We ran optB88-vdW//r²SCAN+rVV10 on RuO4 adsorbed on a full inhibitor layer of 1,3-dimethylimidazol-2-ylidene (bound by IMe → C5H7N2* + ½ H2; 3.8 per nm²), less one molecule per cell, on clean (0001) surface of ruthenium (1.57 nm² cell) (remark: not checked against measurements) and found that its molecular adsorption energy (negative if bound) is -4.33 eV.
When an isolated pair of neutral Mg and Sc atoms (lowest electronic state found, relative to the separate atoms) is calculated with scalar-relativistic CCSD(T) (remark: not checked against measurements), the interatomic potential at 0.45 Å is 815.0 eV, the interatomic potential at 0.5 Å is 597.5 eV, the interatomic potential at 0.6 Å is 344.6 eV, the interatomic potential at 0.7 Å is 217.4 eV, the interatomic potential at 0.8 Å is 147.5 eV and the interatomic potential at 0.9 Å is 103.7 eV.
When the reaction N-H* + MoCl5 → N-MoCl4* + HCl at a full inhibitor layer of acetic acid (bound by AcOH + NH2* → C2H3O2* + NH3; 4.3 per nm²), less one molecule per cell, on amorphous Si3N4 with surface densities of 4.3 NH2 and 4.3 NH per nm² (1.16 nm² cell) is calculated with r²SCAN+rVV10 (remark: not checked against measurements; a higher saddle may lie on the way; from a constrained structure, not a true saddle; its edge-sharing tetrahedra may be unusually reactive; one patch of a glass that a learned potential made; the slab has a lower form), the apparent activation energy relative to the separated reactants is -0.94 eV, the activation barrier relative to the adsorbed state is 0.38 eV and the change in transition-state energy due to the inhibitor (inhibited − uninhibited, most favorable site on each) is 0.06 eV.
When the gas-phase protolysis MoCl4 + CH3OH → Mo(CH3O)Cl3 + HCl is calculated with PBE0-D3(BJ)//ωB97X-D3(BJ) (remark: the same calculation in ωB97M-V missed its lab check on transition metals' reaction enthalpies), the enthalpy of reaction at 298 K is 17.0 kJ/mol.